| Crystal | Space group | System | Theory | Remark | Result |
|---|---|---|---|---|---|
| tetragonal AlScY2 | P4/mmm | - | r2SCAN | - | dip position in the reflection spectrum 400 nm; reflectivity at the dip 34 % |
| rhombohedral lanthanum oxide fluoride | R-3m | - | r2SCAN+SOC | - | valence-band spin splitting 0.00 meV; linear-in-k valence-band spin-splitting parameter 0.00 eV Å; conduction-band spin splitting 0.00 meV; k-linear conduction-band spin-splitting coefficient 0.00 eV Å |
| Sc5Co4Pt | P4/mmm | - | r2SCAN | - | G-modulus 64.2 GPa; Young's modulus 161 GPa; ν 0.25; volumetric mass density 6.81 g cm⁻³; K 108 GPa; universal anisotropy 0.01 |
| Sn4SbAsSe2 | P2/m | - | r2SCAN+rVV10 | - | DOS-weighted average of E − EF over occupied Sb 5p states -3.10 eV; n(As 4s) per atom summed over filled states 1.7; DOS-weighted average of E − EF over occupied As 4s states -10.74 eV; n(As 4p) per atom summed over filled states 3.7; DOS-weighted average of E − EF over occupied As 4p states -2.99 eV; n(Se 4p) per atom summed over filled states 4.4 |
| monoclinic TmNaP2O7 | C2 | - | r2SCAN | - | V/N 12.7 Å³ per atom |
| orthorhombic IrPdAgO4 | Imma | - | r2SCAN | - | n(O 2p) per atom summed over filled states 4.9; DOS-weighted average of E − EF over occupied O 2p states -4.56 eV |
| Ca2SnGe2 | P4/mbm | - | r2SCAN | metallic, and in good metals electrons carry most of the heat | Wiedemann–Franz estimate of κe at room temperature 19 W/mK; K/G 1.75; longitudinal speed of sound 4.33 km s⁻¹; transverse acoustic velocity 2.46 km s⁻¹; mean sound speed 2.74 km s⁻¹; Debye characteristic temperature 280 K; κ_min 0.61 W/mK |
| tetragonal Ru5CrSc2B2 | P4/mbm | Ru-99 Moessbauer spectrometry | r2SCAN | - | average isomer shift relative to Ru metal -0.09 mm/s |
| monoclinic VS2Br2 | C2/m | - | r2SCAN+rVV10 shifted to the HSE06 gap | - | calculated blueshift of the absorption onset from the bandgap 0.10 eV; threshold energy for direct absorption of 10 per micrometer 3.20 eV; α_direct at λ = 589 nm 0.00 per μm; ideal PCE at 0.5 μm absorber thickness (direct transitions only) 9.2 % |
| Mn3Zn2N | P4132 | - | r2SCAN | - | N(EF) 0.45 per eV per atom |
| orthorhombic CdK2Te2 | Ibam | - | r2SCAN+rVV10 shifted to the HSE06 gap | - | real part of the refractive index for E ∥ a at 589 nm 2.36; refractive index along the b axis at 589 nm 2.38; refractive index along the c axis at 589 nm 2.47 |
| monoclinic TlRbCs2I4 | P2/m | - | r2SCAN+rVV10 | - | V/N 50.5 Å³ per atom |
| tetragonal Cu2BaSb2 | P4/nmm | - | r2SCAN | - | N(EF) 0.32 per eV per atom |
| hexagonal RhZr6Sb2 | P-62m | - | r2SCAN | - | plasma frequency ωp 3.33 eV; root-mean-square Fermi velocity 3.88 ×10⁵ m/s; product of electrical resistivity ρ and carrier mean free path λ 17.5 ×10⁻¹⁶ Ω m²; smallest intraband plasma frequency 2.06 eV; largest intraband plasma frequency 4.99 eV; electrical resistivity times electron mean free path (ρ·λ) for transport along the best axis 8.14 ×10⁻¹⁶ Ω m² |
| monoclinic Cr3Mn13O32 | C2/m | - | r2SCAN+U | - | conduction-band density-of-states effective mass 5.0 mₑ; effective DOS Nc (T = 300 K) 2.8e+20 cm⁻³; E(next same-spin CB) − E(lowest CB) 0.02 eV; energy distance to the bottom of the conduction band of opposite spin 1.27 eV; effective hole mass 6.1 mₑ; density of states effective mass of holes 4.1 mₑ |
| hexagonal In9Pt2Ba | P6/mmm | - | r2SCAN | - | average Bader volume of Ba 32.4 Å3; average Bader volume of Pt 24.0 Å3; average Bader volume of In 25.4 Å3 |
| orthorhombic SnBeCl4 | Pmn21 | - | r2SCAN+rVV10 | - | dNN(Be–Cl) 2.00 Å; dNN(Sn–Cl) 2.72 Å |
| hexagonal Sn3RhNi2Sc3 | P-62m | - | r2SCAN | - | dNN(Ni–Sn) 2.65 Å; dNN(Rh–Sn) 2.70 Å; dNN(Sc–Ni) 2.85 Å |
| triclinic C16H14N2O4 | P-1 | - | r2SCAN+rVV10 | - | n(N 2p) per atom summed over filled states 3.6; occupied N 2p band centre relative to the VBM -3.93 eV |
| monoclinic CoKRbBr4 | P21/m | - | r2SCAN+U+rVV10 | - | enthalpy of formation -1.45 eV atom⁻¹ |
| rhombohedral In17Sr2 | R-3m | - | r2SCAN | - | average Bader volume of Sr 20.7 Å3; average Bader volume of In 28.5 Å3 |
| rhombohedral Al2C3N6 | R-3c | - | r2SCAN | - | average Bader charge of Al 2.56 e; average Bader charge of C 1.85 e; average Bader charge of N -1.78 e |
| monoclinic WTlRbS4 | P21/m | - | r2SCAN+rVV10 | - | rubidium electric field gradient (Vzz) -2.80 ×10²¹ V/m²; Rb-site field-gradient asymmetry parameter 0.63; abs(CQ) for Rb 9.02 MHz; highest ν_NQR(Rb) 4.80 MHz; thallium electric field gradient (Vzz) 2.08 ×10²¹ V/m²; Tl-site field-gradient asymmetry parameter 0.15 |
| monoclinic Au4PdTa | C2/m | - | r2SCAN | - | plasma frequency ωp 3.94 eV; root-mean-square Fermi velocity 4.44 ×10⁵ m/s; product of electrical resistivity ρ and carrier mean free path λ 15.9 ×10⁻¹⁶ Ω m²; smallest intraband plasma frequency 3.55 eV; largest intraband plasma frequency 4.41 eV; electrical resistivity times electron mean free path (ρ·λ) for transport along the best axis 12.7 ×10⁻¹⁶ Ω m² |